Computed values

Q: What does HSE06+TS give for PdSeS [P212121] (scheme: MBD-FI, parts: layers)?
A: The HSE06+TS exfoliation energy is 17.1 meV/Å².